Simulation summary

At the DFT (PBEsol) level, SrCaVO4 [I4mm] (-0.8% uniaxial strain along [001]) shows a net magnetic moment μ of 0.12 μB per atom.
According to r2SCAN meta-GGA, FeRuBi2O6 [No. 146] (biaxially strained by +2% in the (0001) plane) has a net magnetic moment μ of 0.49 μB per atom.
At the HSE06 hybrid DFT level, CoF2 (cobalt(II) fluoride) [No. 136] (cell parameters taken from MnF2) shows a net magnetic moment μ of 0.00 μB per atom.
At the r2SCAN meta-GGA level, MnS2 (manganese disulfide) [No. 205] shows a net magnetic moment μ of 0.33 μB per atom.